DFT results

Crystal	Space group	Case	Theory	Remark	Result	experiment
tetragonal YNbO₄	-	-	BLYP	-	computed band gap 3.9 eV	YNbO4 (C2/c): optical gap = 4.3 eV (luminescence excitation spectrum)
Ga₂NAs	R3m	-	PET-OMAD-S (machine-learned potential)	-	bulk modulus 95 GPa	-
HfCu₄Zn	F4̄3m	-	MACE-MPA-0 (machine-learned potential)	-	bulk modulus 134 GPa	-
ordered ZnS₀.₅Te₀.₅	P3m1	+1.5% strain applied along the [0001] axis	DFT (r2SCAN)	-	energy relative to the unstrained cell 1.631 meV/atom; uniaxial stress, positive in tension 1.566 GPa	-
ScAuIn	F4̄3m	-	LAK	-	volume 24 Å³/atom	-
MgPtIn	F-43m	-	optPBE-vdW	-	bulk modulus 81 GPa	-
Cu₂GeCl₆	R3̄	-	HSE06+D3	-	volume 22 Å³/atom	-
Al₄CO₄	Cmc2₁	+2% strain applied along the [010] axis	DFT (r2SCAN)	-	energy relative to the unstrained cell 2.024 meV/atom; uniaxial stress, positive in tension 2.643 GPa	-
MgPd₅	Cmmm	at p = 1.5 GPa	PET-OMat-S (machine-learned potential)	without LO-TO splitting	highest zone-center phonon frequency 255 cm-1	-
ordered ScTa₀.₅Nb₀.₅O₄	P1̄	-	hybrid DFT (HSE06)	-	volume 12 Å³/atom	-
Pt₄AgCu₅	Pmmm	-	MACE-MPA-0 (machine-learned potential)	-	shear modulus (Hill average) 55.51 GPa; Young's modulus (Hill average) 148.3 GPa; Poisson's ratio (Hill average) 0.336; longitudinal speed of sound in a polycrystal 3.975 km/s; transverse speed of sound in a polycrystal 1.977 km/s; elastic Debye temperature 273.4 K	-
Ba₂ZnSn	Fm3̄m	-	DFT (r2SCAN)	-	volume 37 Å³/atom	-